{"compound": "o-yttrium manganite", "method": "r2SCAN+U", "largest site-resolved magnetic moment [μ_B]": 3.35, "magnetization [T]": 0.82, "lowest energy among non-FM spin configurations, referenced to FM [meV per magnetic atom]": 4, "experiment": "ordered moment = 3.1 μB (orthorhombic, for Mn, helical magnetic structure, neutron diffraction); YMnO3 (hexagonal, P63cm): saturation moment per atom = 0.04 μB (in a saturating field, average per Mn over oxygen-deficient strained film on Al2O3 with coexisting ferromagnetic and antiferromagnetic regions, SQUID magnetometry)"}
{"compound": "Cs2Pt3Se4", "space_group": "Fmmm, No. 69", "method": "r²SCAN", "E_form [eV atom⁻¹]": -0.8}